DFT results

r²SCAN on r²SCAN+rVV10 geometries gives a surface Rh atom (bonded to H and 9 Rh, and to Si of the adsorbate; 0.1 Å above the adsorbate-free surface's top heavy atom) beside intact adsorbed SiH(NMe2)3 on clean Rh(111) surface (surface coverage 1.01 nm⁻²) (remark: partly dissociated, with a bond stretched by over 18%; at best metastable, as a reacted form is lower) a Bader charge on Rh in the ground state of -0.04 e and a Bader charge of Rh with the core hole (hole charge included) of -0.15 e.